Computed values

F6 K1 Rh1(11-20) (#166), 7.5 Å thick layer / DFT (PBEsol) / surface energy per unit area 0.07 J/m2
Cr6 W7(10-11) (#166), 12.4 Å thick layer / HSE06 hybrid DFT (remark: doubtful: it includes the strain energy of another functional's geometry) / surface energy per unit area 3.48 J/m2
O4 Sn1 Zr1(110) (#15), 9.2 Å thick layer / r2SCAN meta-GGA / surface energy per unit area 1.42 J/m2
In1 Pd1 Ti1(10-10) (#189), 17.6 Å thick layer / HSE06 hybrid DFT (remark: doubtful: it includes the strain energy of another functional's geometry) / surface energy per unit area 1.49 J/m2
Ta3Nb8 (C2/m), (001) surface, 18.6 Å film / r2SCAN meta-GGA / surface energy per unit area 2.66 J/m2
Be2 P2 Ra1(100) (#139), 11.3 Å thick layer / DFT (PBEsol) / surface energy per unit area 0.84 J/m2
Mg3 N2(10-10) (#194), 9.0 Å thick layer / SevenNet-0 (machine-learned potential) / surface energy per unit area 1.10 J/m2
F4 Li1 Mn1(010) (#14), 7.0 Å thick layer / DFT (PBEsol) / surface energy per unit area 0.32 J/m2
N2 S2 Sr5(010) (#12), 9.7 Å thick layer / optB88-vdW (remark: doubtful: it includes the strain energy of another functional's geometry) / surface energy per unit area 0.74 J/m2
Cd4HgS5 (Imm2), (100) surface, 8.3 Å film / HSE06 hybrid DFT / surface energy per unit area 0.35 J/m2
Nb5 Ta2(110) (#139), 4.6 Å thick layer / HSE06 hybrid DFT (remark: doubtful: it includes the strain energy of another functional's geometry) / surface energy per unit area 2.40 J/m2
MgAuZn2 (I-4m2), (100) surface, 12.2 Å film / HSE06 hybrid DFT (remark: doubtful: it includes the strain energy of another functional's geometry) / surface energy per unit area 0.94 J/m2
Pd2InGa (P4/mmm), (110) surface, 4.3 Å film / r2SCAN meta-GGA / surface energy per unit area 0.95 J/m2
WCr5 (C2/m), (100) surface, 8.6 Å film / optPBE-vdW (remark: doubtful: it includes the strain energy of another functional's geometry) / surface energy per unit area 3.45 J/m2
Cu1 O1 P1 Th1(100) (#129), 5.8 Å thick layer / DFT (PBEsol) / surface energy per unit area 1.70 J/m2
ordered Sr0.5Ca0.5AuGa(11-20) (#164), 4.6 Å thick layer / rev-vdW-DF2 (remark: doubtful: it includes the strain energy of another functional's geometry) / surface energy per unit area 0.94 J/m2
Ag1 In1 Sr1(10-10) (#189), 13.5 Å thick layer / PET-OMAD-S (machine-learned potential) / surface energy per unit area 0.65 J/m2
Al8 Rh1(101) (#139), 10.7 Å thick layer / SevenNet-l3i5 (machine-learned potential) / surface energy per unit area 0.68 J/m2
Au2 Ga1 Zr1(110) (#225), 11.6 Å thick layer / DFT (PBEsol) / surface energy per unit area 1.22 J/m2
HfSe (I41md), (100) surface, 10.6 Å film / r²SCAN+rVV10 / surface energy per unit area 1.66 J/m2
Al4 Cu1(0001) (#166), 11.1 Å thick layer / HISS (remark: doubtful: it includes the strain energy of another functional's geometry) / surface energy per unit area 0.79 J/m2
O2 Sr1 Zn1(010) (#62), 5.0 Å thick layer / rigid-ion Morse (force field) / surface energy per unit area 1.38 J/m2
Rb4HfTe4 (I-42m), (110) surface, 20.9 Å film / r2SCAN meta-GGA / surface energy per unit area 0.21 J/m2
Co3 Ni2(11-20) (#166), 3.7 Å thick layer / r2SCAN meta-GGA / surface energy per unit area 2.55 J/m2